First-principles data

| compound | space group | case | theory | remark | result |
|---|---|---|---|---|---|
| monoclinic HfO2 | - | defect pair of tin replacing hafnium and fluorine replacing oxygen (SnHf–FO), charge -1, on the O site with 3 Hf at 2.04 to 2.14 Å, atom: Sn with 6 O at 2.12 to 2.66 Å and 1 F at 2.38 Å, part of the defect | PBEsol ΔSCF on r2SCAN geometries | such values missed their lab check, which had only other elements | core-level Sn 3d binding-energy shift (relative to Sn on Hf's site at charge 0) -1.74 eV |
| Al2O3/SiO2 bilayer on (001) silicon | - | mean line of the regular O atoms inside the amorphous Al2O3 in a stack | r2SCAN ΔSCF on HSE06 geometries | one small model of the interface; includes this model's interface dipole | core-level O 1s binding-energy shift (relative to the mean line inside the amorphous SiO2 on the channel's upper face) -0.63 eV |
| isolated neutral Na–Mn diatomic system | - | lowest electronic state found, unrestricted calculation | scalar-relativistic r2SCAN | - | net number of unpaired spins (0.45 Å apart) 2; net number of unpaired spins (0.5 Å apart) 2; net number of unpaired spins (0.6 Å apart) 2; net number of unpaired spins (0.7 Å apart) 2; net number of unpaired spins (0.8 Å apart) 2; net number of unpaired spins (0.9 Å apart) 2 |
| ferroelectric NbLiO3 | - | arsenic replacing oxygen (AsO) | HSE | - | distance from the As atom to its nearest neighbour, O (charge +3) 1.84 Å; displacement of the As atom from the lattice site (charge +3) 1.34 Å; distance from the As atom to its nearest neighbour, O (charge +1) 1.91 Å; displacement of the As atom from the lattice site (charge +1) 0.74 Å; distance from the As atom to its nearest neighbour, Li (charge -1) 2.34 Å; displacement of the As atom from the lattice site (charge -1) 0.60 Å |
| O2 adsorbate on Rh(111) precovered with acetylacetonate (acac) at an areal density of 1.9 nm⁻² | - | 1.57 nm² cell, acac: acetylacetonate | r2SCAN+rVV10//rev-vdW-DF2 | the same calculation in rev-vdW-DF2 missed its lab check on clean surfaces; the slab's lower magnetic state isn't used | adsorption energy (negative if bound) -1.81 eV |
| isolated neutral S–As diatomic system | - | lowest electronic state found, unrestricted calculation | scalar-relativistic r2SCAN | - | net number of unpaired spins (0.2 Å apart) 1; net number of unpaired spins (0.25 Å apart) 1; net number of unpaired spins (0.3 Å apart) 1; net number of unpaired spins (0.35 Å apart) 1; net number of unpaired spins (0.4 Å apart) 3; net number of unpaired spins (0.45 Å apart) 3 |
| hydroxylated α-cristobalite SiO2(101) (single silanols, 4.9 OH/nm²) | - | surface O atom (bonded to Si, and to Ga of the adsorbate; accepting an H bond from O; 0.4 Å below the adsorbate-free surface's top heavy atom) beside reacted Ga(NMe2)3 (turned into C6H19GaN3 (with H from the slab, on O)), 0.61 nm⁻² coverage | r2SCAN+rVV10 | other products may be lower | bond length O-Si 1.60 Å; bond length O-Ga (to the adsorbate) 1.84 Å; hydrogen-bond length from H to its acceptor (accepted from O) 2.27 Å |
| 5-layer MoS2 slab with the stacking sequence AbA BcB AbA BcB AbA | - | atomic planes listed from the bottom, A/B/C for anions and a/b/c for cations | HSE06 on r2SCAN+rVV10 geometries | not checked against measurements | theoretical band gap 1.51 eV |
| NbSi2 | P6222 | free-standing 0.45 nm diameter [10-10] nanowire, 9 atoms per repeat, as Nb3Si6 | PBEsol + non-self-consistent spin-orbit coupling on rescaled r2SCAN geometries | partly reconstructed from the ideal cut | density of states at the Fermi level 0.482 states/(eV atom) |
| Si–Cl bond cleavage in SiCl2(OH)-Cl by OH⁻ in aqueous solution | - | microsolvated by 3 extra waters, 1 mol/L etchant, direct reaction without forming an adduct, not the most favorable path found | r2SCAN-D4/SMD//B3LYP-D4 | this method missed its lab check | Gibbs energy barrier at 25 °C (largest rise from the reactants or any minimum reached first) 67.4 kJ/mol |
| amorphous InGaZnO4 of low density (4.75 g/cm³) | - | Zn atom (neighbours O at 1.92, 1.97 and 2.01 Å; nearest metal In at 2.77 Å; 5.1 Å from the defect) at an O vacancy (charge +1; the missing O was bonded to 2 In, 1 Ga and 1 Zn; nearest metals Ga at 1.9 Å, Zn at 2.4 Å, In at 2.7 Å, In at 2.8 Å and Zn at 3.4 Å) | LAK on r2SCAN geometries | not checked against measurements; a learned potential made the glass; the isotropic part lacks core polarization; this form is never the stable one in HSE06 | isotropic ⁶⁷Zn hyperfine coupling 243 MHz; principal ⁶⁷Zn hyperfine value (smallest in size) 231 MHz; principal ⁶⁷Zn hyperfine value (middle in size) 235 MHz; principal ⁶⁷Zn hyperfine value (largest in size) 265 MHz |
| adlayer of COD on Ir(211) | - | 1.09 nm² cell, cod: 1,5-cyclooctadiene | r2SCAN+rVV10//rev-vdW-DF2 | not checked against measurements | mean adsorption energy per adsorbate (negative if bound) (0.9 per nm²) -3.78 eV; mean adsorption energy per adsorbate (negative if bound) (1.8 per nm²) -3.51 eV; mean adsorption energy per adsorbate (negative if bound) (2.7 per nm²) -2.83 eV |
| the aqueous cleavage of the Si-C bond of Si(OH)3-CH=CH2 (a cluster model of a low-k film, as made or after a plasma) by OH⁻ | - | 3 further explicit waters, etchant at 1 mol/L, associative path | ωB97M-V/C-PCM//B3LYP-D4 | this method missed its lab check; B3LYP-D4 and ωB97M-V disagree, so the saddle may be misplaced | Gibbs energy barrier at 25 °C (largest rise from the reactants or any minimum reached first) 101.5 kJ/mol; log10 of the Eyring rate per bond in s⁻¹ (25 °C, 1 mol/L of etchant) -5.0 |
| In-Ga-Zn oxide (amorphous, 3:2:1 metal atomic ratio) | - | Ga atom (bonded to 5 O; 3.26 Å from the defect) at interstitial H (charge +1; as a hydroxyl; nearest metals Zn at 2.4 Å, Ga at 2.5 Å, In at 2.6 Å, In at 2.9 Å and Ga at 3.0 Å) | r²SCAN | such values missed their lab check; a learned potential made the glass | quadrupole coupling C_Q of ⁷¹Ga -8.5 MHz; field-gradient asymmetry η 0.72 |
| Al/Ni-terminated NiAl(110) with adsorbed AlHF2 | - | - | optB88-vdW//rev-vdW-DF2 | the same calculation in rev-vdW-DF2 missed its lab check on binding energies | harmonic free energy of adsorption at 10 Pa (200 °C) -0.56 eV; harmonic free energy of adsorption at 10 Pa (300 °C) -0.30 eV; harmonic free energy of adsorption at 10 Pa (400 °C) -0.04 eV |
| clean (0001) facet of Ru | - | MoCl5 adsorbed on a full inhibitor layer of bis(dimethylamino)dimethylsilane (bound by SiMe2(NMe2)2 → SiC6H17N2* + ½ H2; 1.9 per nm²), less one molecule per cell,, surface cell area 1.57 nm² | r2SCAN+rVV10 | not checked against measurements | molecular adsorption energy (negative if bound) -6.20 eV |
| dissociation of GeCl3 into GeCl2 and Cl in the gas phase | - | - | ωB97M-V//ωB97X-D3(BJ) | not checked against measurements | bond dissociation energy at 0 K 1.89 eV |
| cubic AlRu | Pm-3m | step along [010] on the Al-terminated (100) surface, single-layer height, without reconstruction | RPBE on rescaled PBEsol geometries | the same calculation in r2SCAN+rVV10 missed its lab check | ratio of step energies (this one's per length to that of the step along [011]) 1.09; step formation energy per length (extrapolated to an isolated step from terraces 6.0 to 14.9 Å wide) 290.7 meV/Å |
| B3 AlSb | - | arsenic replacing aluminum (AsAl) | HSE | a charge may not be stable | highest stable charge 2 e |
| In-Ga-Zn oxide (amorphous, 2:3:1 metal atomic ratio) | - | Ga atom (bonded to 4 O; 3.38 Å from the defect) at an O vacancy holding two H (charge 0; as two H on metals; the missing O was bonded to 1 In and 2 Ga; nearest metals Ga at 1.8 Å, In at 2.1 Å, Ga at 2.5 Å, Zn at 3.3 Å and Ga at 3.4 Å) | r²SCAN | such values missed their lab check; a learned potential made the glass; the sign means little, as η is near 1 | quadrupole coupling C_Q of ⁷¹Ga 10.6 MHz; field-gradient asymmetry η 0.91 |
| Σ65 (810)[001] symmetric tilt grain boundary in fcc Al | - | - | GGA-PBEsol | not checked against measurements | work of separation 1.78 J/m² |
| Nb(110) bearing 3.3 terrace F per nm² | - | etch step *NbF4 + *F → NbF5(g) (the Nb is an adatom, and takes F from the terrace), 1.23 nm² supercell | r2SCAN+rVV10 | not checked against measurements | reaction energy (to the separated products) 4.10 eV; reaction energy (to the adsorbed products, before desorption) 0.66 eV; desorption energy of the gaseous product 3.43 eV |
| bare Mo(110) | - | ordered monolayer of the carboxylic acid C13H10O2 (R-COOH → RCOO* + ½ H2, R = biphenyl-4-yl), 4.09 molecules per nm², 2 per cell | BEEF-vdW on rev-vdW-DF2 geometries | not checked against measurements; a carboxylate has bent over, and binds through its carbon too | reaction energy per molecule (from the uncoated surface and the gas, negative if favourable) -2.13 eV |
| gaseous Ru(guan)2 | - | guan: N,N'-diisopropyl-2-dimethylamidoguanidinato | PBE0-D3(BJ) | - | Ru-N distance (centre to ligand) 2.075 Å; intrinsic atomic orbital charge on the central Ru 0.68 e; Bader charge on the central Ru 0.96 e |
| gas-phase reaction AuMe(vtms) → AuMe + SiMe3(vinyl) | - | vtms: vinyltrimethylsilane | CCSD(T)//PBE0-D3(BJ) | - | bond dissociation enthalpy at 298 K 121.2 kJ/mol |
| anatase TiO2 with 1 Hf for Ti in 8 formula units | - | (001) film at +2% biaxial strain, space group P2 | r2SCAN+rVV10 | not checked against measurements | strain energy relative to the stress-free cell 25.6 meV per formula unit; mean in-plane stress (positive if tensile) 5.6 GPa |
| the gas-phase dissociative ionization e⁻ + SnOCl2 → SnOCl⁺ (rearranged) + Cl + 2 e⁻ | - | - | PBE0-D3(BJ)//ωB97X-D3(BJ) | not checked against measurements | thermochemical threshold energy at 0 K 11.48 eV |
| ferroelectric t-PbZr0.5Ti0.5O3(001) (space group P4mm) between O-terminated RuO2(101) electrodes in short circuit | - | 11 cation planes thick, ending in PbO, ordered alloy, rutile RuO2 strained to fit the film, single domain | TASK on r2SCAN+rVV10 geometries | the same calculation in HSE06 missed its lab check; the electrode is strained by up to 5.5%; an interface reacted | electron barrier (interface that the polarization points away from) 2.32 eV; electron barrier (interface that the polarization points toward) 1.26 eV; hole barrier (interface that the polarization points away from) 1.10 eV; hole barrier (interface that the polarization points toward) 2.16 eV |
| BuPO3H2 adsorbed on TiN(111), with a full layer of O in the places of the next N | - | molecular adsorption, coverage 0.68 nm⁻² | r2SCAN+rVV10 | an idealized termination; at best metastable, as a reacted form is lower in r2SCAN+rVV10; a bond of the surface opens | deformation energy of the surface 1.60 eV; deformation energy of the adsorbate 0.74 eV; interaction energy of the deformed adsorbate and surface -4.38 eV; nonlocal dispersion term of the adsorption energy -0.42 eV |
| hydroxyl-terminated α-Al2O3(0001) at a bridging OH coverage of 15.3 nm⁻² | - | surface O atom (bonded to H and 2 Al, and to Zn of the adsorbate; donating 2 H bonds to O; level with the adsorbate-free surface's top heavy atom; one of 2 alike) beside the adsorbed product of the step O-H* + ZnEt2 → O-ZnEt* + C2H6, 0.73 nm⁻² coverage | r2SCAN ΔSCF on r2SCAN+rVV10 geometries | its lab check passed, but had no case like this; the product may have lower forms | core-level O 1s binding energy (from the vacuum level of the adsorbate-free surface, calibrated to one measured line) 535.44 eV; core-level O 1s binding-energy shift (relative to the substrate's own line) 1.20 eV; initial-state part of the O 1s shift (relative to the substrate's own line) 0.65 eV; final-state (screening) part of the O 1s shift (relative to the substrate's own line) 0.55 eV |
| monoclinic Mo3Al8 | C2/m | - | r2SCAN + SOC | not checked against measurements; it has a gap in HSE06, so may be no metal | product ρλ of resistivity and mean free path (constant mean free path, xx, along a) 378 ×10⁻¹⁶ Ω m²; product ρλ of resistivity and mean free path (constant mean free path, yy, along b) 657 ×10⁻¹⁶ Ω m²; product ρλ of resistivity and mean free path (constant mean free path, zz) 420 ×10⁻¹⁶ Ω m²; product ρλ of resistivity and mean free path (constant mean free path, xz) -33.9 ×10⁻¹⁶ Ω m²; product ρλ of resistivity and mean free path (constant mean free path, averaged over directions) 456 ×10⁻¹⁶ Ω m² |
| SiH3Br* → SiH3* + Br* on W(110) | - | - | harmonic transition-state theory on rev-vdW-DF2 | this method missed its lab check on barriers; it probably has a faster way to split; the saddle is mainly another motion than the bond's breaking; further bonds break past the saddle | log10 of the forward rate constant in s⁻¹ (200 °C) 12.8; log10 of the forward rate constant in s⁻¹ (300 °C) 12.9; log10 of the forward rate constant in s⁻¹ (400 °C) 13.0; log10 of the backward rate constant in s⁻¹ (300 °C, per site at unit coverages) 4.3; log10 of the reaction probability per collision from the gas (300 °C) 0.0 |